formula & case & functional & remark & isotropic part of the ²⁹Si hyperfine tensor [MHz] & anisotropic HF interaction constant b for ²⁹Si (defined by A∥ = a + 2b) [MHz] \\
\hline
Si (silicon) & copper at an interstitial site, charge 0, spin 1/2, about Td symmetry, nucleus: Si with 4 Si at 2.36 Å, 7.09 Å from the atom with the most spin, mean of 4 alike & DD-PBE0 on HSE06 geometries & probably depends on the cell's size; rough, as it's sensitive to the k-mesh; the isotropic part lacks core polarization & -6.49 & -0.06 \\